Simulation summary

Within r2SCAN, the 8H-SZn (10-10) surface (terminated by half a layer of Zn2S2 over Zn3S3) is found to have an outer atoms move out from slab middle (Zn) of -0.95 Å and an outer atoms move out from slab middle (S) of 0.31 Å.
the Ni3Si5Y2 (021) surface (Ibam, #72) (terminated by Ni3Si5Y2 over Ni3Si5Y2) was studied in r2SCAN, where its outer atoms move out from slab middle (Y) equals -0.05 Å.
the Ba3Cr2O9W (10-10) surface (P63/mmc, #194) (terminated by 2 O over Ba2Cr2O2) was studied in r²SCAN+U, where its outer atoms move out from slab middle (O) equals -0.11 Å.
The (10-10) surface of Ti2PbC (P63/mmc) (ending in Pb (out of Ti2Pb) over 2 Ti (out of Ti2Pb) and 2 C) was studied in r2SCAN, where its outer atoms move out from slab middle (Pb) equals 0.20 Å.
The (110) surface of NbVO4 (C2/m) (ending in O over O and V) was studied in r²SCAN+U, where its outer atoms move out from slab middle (O) equals -0.03 Å.
Within r2SCAN, the CuH (10-10) surface (P63mc, #186) (terminated by CuH over CuH) is found to have an outer atoms move out from slab middle (Cu) of -0.41 Å and an outer atoms move out from slab middle (H) of 0.16 Å.
Within r2SCAN, the O15V8 (001) surface (P-1, #2) (terminated by O over V2O, O and O) is found to have an outer atoms move out from slab middle (O) of 0.41 Å.
Within r2SCAN, the (10-11) surface of Ba3LaIrO6 (R-3c) (ending in half a plane of Ir over O) is found to have an outer atoms move out from slab middle (Ir) of -0.35 Å.
the Cr4GeTe8 (110) surface (F-43m, #216) (terminated by Te (out of CrTe2) over CrTe (out of CrTe2) and Cr2GeTe4) was studied in r²SCAN+rVV10, where its outer atoms move out from slab middle (Te) equals -0.11 Å.
The (11-1) surface of fergusonite YNbO4 (C2/c) (ending in O over Y) was studied in r2SCAN, where its outer atoms move out from slab middle (O) equals 0.07 Å.
Within r2SCAN, the (114) surface of Sc3Zn5 (I4/mmm) (ending in Sc2Zn3 over ScZn2) is found to have an outer atoms move out from slab middle (Sc) of 0.07 Å.
the Cu2O (110) surface (Cmcm, #63) (terminated by Cu over O) was studied in r2SCAN, where its outer atoms move out from slab middle (Cu) equals -2.03 Å.